Calculated properties

Compound, Space group, System, Method, Remark, Result
ordered CdS0.875Se0.125, R3m, -, HSE12, -, theoretical widest gap in the density of states around EF 1.982 eV; theoretical energy of the lowest unoccupied state relative to the highest occupied state 1.982 eV
SrTiF6, Fm-3m, "V substituting for Ti, 1 in 4", r2SCAN, -, theoretical widest gap in the density of states around EF 3.768 eV; theoretical energy of the lowest unoccupied state relative to the highest occupied state 0.000 eV
Ca4IrO6, R-3c, "C substituting for O, 1 in 24", r2SCAN+rVV10, -, theoretical widest gap in the density of states around EF 1.619 eV; theoretical energy of the lowest unoccupied state relative to the highest occupied state 0.000 eV
BaV3O8, P2_1/m, "S-for-O substitution (S_O) (site 3 of 6), 1 of 32 replaced", HSE06, doubtful, theoretical widest gap in the density of states around EF 2.747 eV